According to r2SCAN meta-GGA, Ca$_{3}$Au$_{4}$In$_{7}$ intermetallic in #12 has a B$_{0}$ of 66 GPa.